DFT results

When a C atom (in C3H10N, which has no bond to the surface; bonded to 3 H and N) of reacted HNEtMe (turned into C3H10N (with H from the slab, with no bond to the surface)) on α-quartz SiO2(0001) with 9.7 geminal silanols per nm² (coverage 0.70 per nm²) is calculated with HSE06 ΔSCF on r²SCAN+rVV10 geometries (remark: its lab check passed, but had no case like this; other products may be lower), the binding energy E_b of the carbon 1s level with respect to the vacuum level of the surface without adsorbates (calibrated to one measured line) is 292.42 eV.